Computed values

compound & system & theory & remark & result \\
\hline
α-cristobalite SiO2(101) slab bearing 4.9 single silanols (≡Si-OH) per square nanometer of surface & band of the O-H stretch of OH bonded to Si (3 modes per cell) at the reacting site before the step O-H* + HfCl4 → O-HfCl3* + HCl, 1.6 nm² supercell & DFT-PBEsol & such values missed their lab check in r2SCAN+rVV10 & intensity-weighted centroid of the harmonic frequencies 3588 1/cm \\
Si & H–O complex (H_{i}–O_{i}), charge -1, Cs symmetry, local vibrational mode: the 3rd highest of 5, a bend or wag of H across its bond to Si & DFT-r2SCAN & less sure, as it changed much in a smaller cell & harmonic vibrational wavenumber 823 1/cm; harmonic wavenumber with deuterium substituted for the hydrogen atom of the defect 593 1/cm \\
β-Si3N4(0001) with 6.0 NH2/nm² and 6.0 NH/nm² & band of the antisymmetric C-H stretch of CH3 bonded to N (the lower in wavenumber of 2 such; 3 modes per cell) at the reacting site after the step N-H* + Hf(NMe2)4 → N-Hf(NMe2)3* + HNMe2, 1.5 nm² supercell & DFT-PBEsol & such values missed their lab check in r2SCAN+rVV10; the product may have lower forms & intensity-weighted centroid of the harmonic frequencies 2865 1/cm \\